Computed values

We ran r2SCAN on SrIrIn3 in P2_1/m and found that its interband ε2 (0.5 eV) is 77, its interband ε2 (0.75 eV) is 45, its interband ε2 (1 eV) is 37, its interband ε2 (1.25 eV) is 28, its interband ε2 (1.5 eV) is 19 and its interband ε2 (2 eV) is 14.
We ran r2SCAN on La2Zn7Al in P-4m2 and found that its interband ε2 (0.5 eV) is 65, its interband ε2 (0.75 eV) is 43, its interband ε2 (1 eV) is 27, its interband ε2 (1.25 eV) is 22, its interband ε2 (1.5 eV) is 17 and its interband ε2 (2 eV) is 18.
We ran r2SCAN on Y4PdZn in F-43m and found that its interband ε2 (3 eV) is 7.5 and its interband ε2 (5 eV) is 7.1.
When La2Pd2Cu in Immm is calculated with r2SCAN, the interband ε2 (3 eV) is 11 and the interband ε2 (5 eV) is 7.7.
We ran r2SCAN on ZrTiAuN in Cmcm and found that its interband ε2 (3 eV) is 12 and its interband ε2 (5 eV) is 7.4.
We ran r2SCAN+rVV10 on Ag2AuSiTe4 in I-42m and found that its interband ε2 (3 eV) is 7.4 and its interband ε2 (5 eV) is 9.0.
We ran r2SCAN on SrZn2Ga5 in Immm and found that its interband ε2 (3 eV) is 14 and its interband ε2 (5 eV) is 3.9.
When Y3Pd3Zn in Cmcm is calculated with r2SCAN, the interband ε2 (3 eV) is 7.2 and the interband ε2 (5 eV) is 6.7.
We ran r2SCAN on Ca2PtGa12 in P4/mmm and found that its interband ε2 (3 eV) is 19 and its interband ε2 (5 eV) is 6.4.
When Ni5GaAs2 in Immm is calculated with r2SCAN, the interband ε2 (0.5 eV) is 70, the interband ε2 (0.75 eV) is 66, the interband ε2 (1 eV) is 38, the interband ε2 (1.25 eV) is 32, the interband ε2 (1.5 eV) is 27 and the interband ε2 (2 eV) is 15.
When CaAg in Cmcm is calculated with r2SCAN, the interband ε2 (0.5 eV) is 37, the interband ε2 (0.75 eV) is 46, the interband ε2 (1 eV) is 24, the interband ε2 (1.25 eV) is 16, the interband ε2 (1.5 eV) is 13 and the interband ε2 (2 eV) is 8.6.
We ran r2SCAN on Ba2Pt6SiP in R-3m and found that its interband ε2 (0.5 eV) is 55, its interband ε2 (0.75 eV) is 41, its interband ε2 (1 eV) is 24, its interband ε2 (1.25 eV) is 14, its interband ε2 (1.5 eV) is 13 and its interband ε2 (2 eV) is 16.
We ran r2SCAN on Sc2IrGa in P4/mmm and found that its interband ε2 (0.5 eV) is 15, its interband ε2 (0.75 eV) is 40, its interband ε2 (1 eV) is 51, its interband ε2 (1.25 eV) is 33, its interband ε2 (1.5 eV) is 26 and its interband ε2 (2 eV) is 20.
When Ti5Sn3Si in P6_3/mcm is calculated with r2SCAN, the interband ε2 (3 eV) is 15 and the interband ε2 (5 eV) is 12.
We ran r2SCAN on ScMn2Ni9 in P4/mmm and found that its interband ε2 (3 eV) is 20 and its interband ε2 (5 eV) is 8.3.
When Cu3ZrSe4 in P-43m is calculated with r2SCAN, the interband ε2 (3 eV) is 3.2 and the interband ε2 (5 eV) is 5.9.
We ran r2SCAN on MoNiAu2 in P4mm and found that its interband ε2 (0.5 eV) is 98, its interband ε2 (0.75 eV) is 73, its interband ε2 (1 eV) is 59, its interband ε2 (1.25 eV) is 41, its interband ε2 (1.5 eV) is 32 and its interband ε2 (2 eV) is 22.
When Ca3Zn4In2 in C2/m is calculated with r2SCAN, the interband ε2 (3 eV) is 6.3 and the interband ε2 (5 eV) is 4.7.
When ZrSiAs2 in Pm is calculated with r2SCAN, the interband ε2 (3 eV) is 23 and the interband ε2 (5 eV) is 15.
When Ti3Mo2Zn in Cmmm is calculated with r2SCAN, the interband ε2 (0.5 eV) is 78, the interband ε2 (0.75 eV) is 58, the interband ε2 (1 eV) is 49, the interband ε2 (1.25 eV) is 36, the interband ε2 (1.5 eV) is 28 and the interband ε2 (2 eV) is 26.
We ran r2SCAN on Y2MgCu2 in P4/mbm and found that its interband ε2 (3 eV) is 9.8 and its interband ε2 (5 eV) is 5.8.
We ran r2SCAN on Pd5Bi2Se2 in C2/m and found that its interband ε2 (3 eV) is 8.7 and its interband ε2 (5 eV) is 4.9.
When La2RhCuAu in P2_1/m is calculated with r2SCAN, the interband ε2 (0.5 eV) is 72, the interband ε2 (0.75 eV) is 51, the interband ε2 (1 eV) is 35, the interband ε2 (1.25 eV) is 24, the interband ε2 (1.5 eV) is 20 and the interband ε2 (2 eV) is 20.
When YRhCuSi2 in I-4m2 is calculated with r2SCAN, the interband ε2 (3 eV) is 9.1 and the interband ε2 (5 eV) is 7.2.